With PBEsol+SOC, we obtain for NiIr$_{2}$W [No. 123] a density of states within about 0.2 eV of the Fermi level of 0.999 states/eV per atom.

Calculations on AgKRb$_{4}$Te$_{2}$H$_{2}$ [No. 139] with DFT (PBEsol) yield a volume of 30.4 Å³ per atom.

Calculations on ditungsten boride (W$_{2}$B) [No. 140] (+1.5% axial strain in the [100] direction) with WC yield a density of states within about 0.2 eV of the Fermi level of 0.593 states/eV per atom.

With hybrid DFT (HSE06), we obtain for ScCeSi [No. 139] a computed band gap of 0.00 eV.

Calculations on Ta4NbW [C2/m] (+1.6% biaxial strain in the (010) plane) with DFT (PBEsol) yield a density of states within about 0.2 eV of the Fermi level of 1.160 states/eV per atom, an energy relative to the unstrained cell of 7.875 meV/atom and a mean in-plane stress, positive in tension of 4.468 GPa.

Calculations on CdZn4S4Te [R3m] with MACE-MPA-0 (machine-learned potential) yield an energy of formation of -0.67 eV per atom.

Calculations on AuSrBaGe [No. 160] (at the lattice parameters of BaSrCuGe) with HISS yield a density of states within about 0.2 eV of the Fermi level of 0.568 states/eV per atom and a mean Fermi velocity of 3.953 10⁵ m/s.

Calculations on GeCu$_{2}$O$_{4}$ [No. 70] (-1% biaxial strain parallel to (110)) with hybrid DFT (HSE06) (remark: without LO-TO splitting) yield a top optical phonon of 817 cm⁻¹.

With DFT (r2SCAN), we obtain for BaSrSn [F-43m] an energy of formation of -0.73 eV per atom.

With DFT (r2SCAN), we obtain for TaMg$_{4}$PN$_{6}$ [No. 8] a volume of 12.1 Å³ per atom.

Calculations on aluminum phosphide (AlP) [No. 136] (-3% axial strain in the [001] direction) with evGW@r²SCAN yield a computed smallest direct gap of 3.425 eV. Experiment gives unstrained AlP (zincblende, F-43m) a smallest direct gap of 3.63 eV (at zone centre, extrapolated to 0 K).

Calculations on VAlGaInAs$_{4}$ [No. 6] ([100] axis strained by +2.4%, remaining dimensions unchanged) with DFT (PBEsol) (remark: without LO-TO splitting) yield a top optical phonon of 333 cm⁻¹.

With DFT (LDA), we obtain for RuNaO$_{3}$ [No. 167] (remark: doubtful: it includes the strain energy of another functional's geometry) an energy of formation of -1.55 eV per atom.

With r²SCAN+D3(BJ)-ATM, we obtain for AuPtRuV [No. 47] (+3% biaxial strain parallel to (100)) (remark: doubtful) a volume of 15.2 Å³ per atom.

Calculations on AlAgCsFrCl$_{6}$ [No. 216] with hybrid DFT (HSE06) yield a computed smallest direct gap of 3.768 eV.

With DFT (r2SCAN), we obtain for SnCrMn$_{2}$ [No. 216] an energy of formation of 0.25 eV per atom.